Calculated properties

tungsten trioxide (space group Pm-3m) by r2SCAN → calculated widest band gap in the vicinity of the Fermi level 0.741 eV, calculated gap between the highest occupied and lowest unoccupied levels 0.741 eV; vs measured: WO3 (P21/c): band gap = 2.7 eV
Ta6O (space group C2/m), neutral N interstitial, 28-atom cell, Ta-rich by SevenNet-0 (machine-learned potential) → E_f -2.72 eV